Simulation summary

## (1 0 0) PuAl4 surface (space group Imma, no. 74), film 8.8 angstroms in thickness
PBEsol results
remark: not the ground state
average DOS within approximately ±0.2 eV of the Fermi level: 1.747 states/eV per atom
spin polarization near the Fermi level: 66.95 %
highest spin magnetic moment among all atomic sites: 5.099 μ_B

## FeIrO4 (space group I41md), Ga substituting for Fe, 1 in 4
r2SCAN results
remark: doubtful: the cells may be in different spin or electronic states, so their differences needn't come from the stated change
substitution energy: -1.02 eV

## Ba2PdCuAl6 (space group R-3m, no. 166)
PBEsol results
average DOS within approximately ±0.4 eV of the Fermi level: 0.318 states/eV per atom

## Mg3Ga2GeO8 (space group Cm, no. 8), neutral antisite Mg on the Ga sublattice (site 2 of 2), 28-atom cell, chemical potentials of the pure elements
HSE06 results
E_f: 0.50 eV

## V3C2 (space group Cmcm), (010) surface, 4.6 Å film
r²SCAN+rVV10 results
surface energy: 4.20 J/m²

## CrWOs6 (space group P-3m1, no. 164)
MACE-MPA-0 (machine-learned potential) results
enthalpy of formation: -0.03 eV atom⁻¹

## (11-20) ordered PbSe0.4Te0.6 surface (space group R-3m, no. 166), film 6.7 angstroms in thickness
PBEsol results
surface energy: 0.51 J/m²

## LaPtCu4 (space group F-43m, no. 216)
OFR2 results
average DOS within approximately ±0.4 eV of the Fermi level: 0.463 states/eV per atom

## AlSe (space group P6_3mc, no. 186)
r²SCAN+D3(BJ) results
mean atomic volume: 24.9 Å^3/atom

## La2AlSi (space group Amm2), neutral La vacancy (next to 3 Al and 4 Si), 48-atom cell
LDA results
average DOS within approximately ±0.4 eV of the Fermi level: 0.857 states/eV per atom

## InAl5PAs5 (space group P3m1, no. 156), Cd atom occupying an In lattice site, 1 in every 4 substituted
r2SCAN results
remark: doubtful: the moment doesn't fit the electron count, so bands are partly filled on this k-mesh
cell spin magnetic moment: 0.556 μ_B
highest spin magnetic moment among all atomic sites: 0.092 μ_B

## MgPd5Zn2 (space group I4/mmm, no. 139)
BEEF-vdW results
remark: doubtful: it includes the strain energy of another functional's geometry
enthalpy of formation: -0.53 eV atom⁻¹